r2SCAN+rVV10 gives La$_4$Zn$_3$Bi$_8$ [I$\bar{4}$2m] a D(E$_F$) with spin-orbit interaction of 0.29 per eV per atom. r²SCAN gives Ti$_2$W$_2$Rh [I4/mmm] a D(E$_F$) with spin-orbit interaction of 0.38 per eV per atom and a cohesive energy per atom with spin-orbit coupling (SOC) of 6.38 eV atom⁻¹. r²SCAN predicts that FeSn2 [Fm-3m] has a D(E$_F$) with spin-orbit interaction of 0.49 per eV per atom. r²SCAN predicts that TaVGe [Pnma] has a D(E$_F$) with spin-orbit interaction of 0.36 per eV per atom. r2SCAN+rVV10 gives SrCa2LaTe4 [P2/m] a D(E$_F$) with spin-orbit interaction of 0.30 per eV per atom. r²SCAN gives La$_6$RuIr$_2$Pt [R3] a D(E$_F$) with spin-orbit interaction of 0.45 per eV per atom and a cohesive energy per atom with spin-orbit coupling (SOC) of 5.37 eV atom⁻¹. r²SCAN gives Fe$_3$AuO [Cmcm] a D(E$_F$) with spin-orbit interaction of 0.35 per eV per atom. r²SCAN predicts that BaYSn$_3$ [Cmcm] has a D(E$_F$) with spin-orbit interaction of 0.46 per eV per atom. r²SCAN gives Sc4SiSb [P21/m] a D(E$_F$) with spin-orbit interaction of 0.68 per eV per atom. r²SCAN gives PrOs$_2$Si$_2$ [I4/mmm] a D(E$_F$) with spin-orbit interaction of 0.47 per eV per atom. r²SCAN predicts that VIr5 [Cmmm] has a D(E$_F$) with spin-orbit interaction of 0.53 per eV per atom and a cohesive energy per atom with spin-orbit coupling (SOC) of 6.45 eV atom⁻¹. r²SCAN gives Y$_3$RhPt$_2$ZnIn$_2$ [Amm2] a D(E$_F$) with spin-orbit interaction of 0.68 per eV per atom. r²SCAN predicts that HfRhCuGa [F$\bar{4}$3m] has a D(E$_F$) with spin-orbit interaction of 0.54 per eV per atom. r²SCAN predicts that La$_2$Pt$_6$Sb [C2/m] has a D(E$_F$) with spin-orbit interaction of 0.44 per eV per atom. r2SCAN+rVV10 predicts that SnTe2 [Ibam] has a D(E$_F$) with spin-orbit interaction of 0.017 per eV per atom. r²SCAN predicts that Cu$_{14}$AuGe [Amm2] has a D(E$_F$) with spin-orbit interaction of 0.33 per eV per atom.